Simulation summary

ScMn6GaGe5 (P-6m2), neutral Mn-on-Ge antisite (site 3 of 4), 39-atom cell, from the pure elements
functional: DFT (PBEsol)
defect formation enthalpy ΔHf: 2.12 eV